| formula | system | method | remark | result |
|---|---|---|---|---|
| the reaction Ir(acac)(CO)2* → Ir(CO)2* + acac* on Ir(111) precovered with 5.6 CO per nm² | 1.61 nm² cell, acac: acetylacetonate | optB88-vdW//rev-vdW-DF2 | the same calculation in rev-vdW-DF2 missed its lab check on clean surfaces' barriers; DFT didn't follow the whole path | activation energy from the adsorbed reactant 1.04 eV; ETS − E(gas-phase reactant) -1.12 eV |
| reaction Rh(Me-amd)(CO)2* → Rh(CH3NC(CH3)NCH2)(CO)2* + H* on Rh(111) precovered with 10.2 H per nm² | 1.57 nm² cell, Me-amd: N,N'-dimethylacetamidinate | rev-vdW-DF2 | this method missed its lab check on clean surfaces' barriers; a ligand is bound by another atom than usual | activation energy from the adsorbed reactant 0.75 eV |